r²SCAN+SOC gives Mg₃Y₆Al₂In (space group Immm, orthorhombic) (+1.5% shear strain between [010] and [001]) a calculated energy gap of 0.00 eV. r²SCAN+rVV10 gives Sr₂CuO₃ (space group Immm, orthorhombic) (+1% uniaxial strain along [001]) a density of states within about 0.2 eV of the Fermi energy of 0.117 states/eV per atom, an E_strain of 0.847 meV atom⁻¹ and a uniaxial tensile stress (negative in compression) of 1.845 GPa. r²SCAN gives TaW₂Ti (space group C2/m, monoclinic) a density of states within about 0.2 eV of the Fermi energy of 1.052 states/eV per atom, an average electron speed at the Fermi level of 4.636 10⁵ m/s, a directionally averaged bare plasma frequency of 6.886 eV and an orientationally averaged ρλ figure of merit of 5.936 10⁻¹⁶ Ω m². r²SCAN gives Sr₂NbO₄ (space group I4/mmm, tetragonal) (at 10 GPa) a cell parameter a of 3.931 angstrom, a lattice parameter c of 12.42 angstrom, a calculated density of 5.747 g cm⁻³, an average nearest-neighbor distance of 2.097 angstrom, a minimum distance from Sr to its nearest neighbors of 2.344 angstrom and a largest Sr–ligand distance in the first coordination shell of 2.344 angstrom.